Simulation summary

Within PBEsol ΔSCF on r2SCAN+rVV10 geometries, a surface Ni atom (bonded to 4 Si, and to Cl of the adsorbate; 0.2 Å above the adsorbate-free surface's top heavy atom; one of 2 alike) beside intact adsorbed SiCl4 on bare NiSi(010), in the setting Pnma, whose b is the shortest axis (coverage 0.89 per nm²) (remark: its lab check passed, but had no case like this; the thin slab distorts; the surface is metastable, as it has a lower form; at best metastable, as a reacted form is lower) is found to have a binding energy offset of the nickel 2p3/2 photoemission peak from the substrate's own peak of -0.83 eV.